DFT results

1. InGaAs (In content 50%)/In0.25Ga0.75As0.6875Sb0.3125 heterojunction grown on InP(001): HSE06+SOC electron barrier from the first layer into the second 0.204 eV, hole barrier from the first layer into the second -0.306 eV, theoretical first layer's gap 0.652 eV, theoretical second layer's gap 0.550 eV
2. AlGaAs (Al content 25%)/In0.0625Ga0.9375As0.625Sb0.375 heterojunction grown on GaAs(001): HSE06+SOC electron barrier from the first layer into the second -0.128 eV, hole barrier from the first layer into the second -0.723 eV, theoretical first layer's gap 1.62 eV, theoretical second layer's gap 0.772 eV
3. InGaAs (In content 81.25%)/Al0.625Ga0.375As0.5625Sb0.4375 heterojunction grown on In0.375Ga0.625As(001): HSE06+SOC electron barrier from the first layer into the second 1.07 eV, hole barrier from the first layer into the second -0.00625 eV, theoretical first layer's gap 0.438 eV, theoretical second layer's gap 1.51 eV
4. InGaAs (In content 87.5%)/In0.25Al0.75As0.75Sb0.25 heterojunction grown on In0.375Al0.625As(001): HSE06+SOC electron barrier from the first layer into the second 1.06 eV, hole barrier from the first layer into the second 0.159 eV, theoretical first layer's gap 0.376 eV, theoretical second layer's gap 1.60 eV